With SOGGA, we obtain for ZnWSe4 (C2/c) (at 3 GPa) a D(E) averaged from about 0.4 eV below to about 0.4 eV above EF of 0.363 states/eV per atom. With WC, we obtain for fluorite-type PtAl2 (Fm-3m) a D(E) averaged from about 0.4 eV below to about 0.4 eV above EF of 0.398 states/eV per atom.